DFT results

| Crystal | Case | Method | Remark | ¹⁷O quadrupole coupling constant (C_Q) [MHz] |
|---|---|---|---|---|
| a-GaZnO (Ga:Zn = 1:2) | O atom (bonded to 1 Ga and 3 Zn; 3.93 Å from the defect) at interstitial H (charge -1; as a hydroxyl; nearest metals Zn at 2.4 Å, Zn at 2.5 Å, Ga at 2.6 Å, Zn at 2.7 Å and Ga at 3.2 Å) | HSE06 on r²SCAN geometries | such values missed their lab check; a learned potential made the glass; the structure isn't a minimum in HSE06; metals trap two of the electrons, and in HSE06 such forms are almost never as stable as charge +1; includes a lasting rearrangement of the glass | -2.97 |
| a-GaZnO (Ga:Zn = 1:1) | O atom (bonded to 2 Ga and 1 Zn; 2.69 Å from the defect) at an O vacancy holding two H (charge 0; as two H on metals; the missing O was bonded to 2 Ga and 1 Zn; nearest metals Ga at 1.8 Å, Ga at 2.1 Å, Zn at 2.1 Å, Ga at 3.5 Å and Zn at 3.7 Å) | LAK on r²SCAN geometries | such values missed their lab check; a learned potential made the glass | 4.09 |
| a-In–Ga–Zn–O with cation ratio In:Ga:Zn = 4:1:1 | O atom (bonded to 3 In and 1 Zn; 2.62 Å from the defect) at an O vacancy (charge +2; the missing O was bonded to 3 In; nearest metals In at 2.3 Å, In at 2.5 Å, In at 2.8 Å, In at 3.0 Å and In at 3.1 Å) | HSE06 on r²SCAN geometries | such values missed their lab check; a learned potential made the glass | -3.70 |
| a-InGaO (In:Ga = 1:5) | O atom (bonded to 1 In and 2 Ga at 1.82 to 2.05 Å), defect-free, melt-quenched sample 8 | LAK on r²SCAN geometries | such values missed their lab check; a learned potential made the glass | 4.15 |